First-principles data

LaAgSeTe (R-3m) by PBEsol+SOC => computed band gap Eg 1.01 eV
Ag2PdO2 (Immm), +2% biaxial strain in the (010) plane by r²SCAN => largest Ag–ligand distance in the first coordination shell 2.246 Å, ε⊥ (normal to the (010) plane) -1.491 %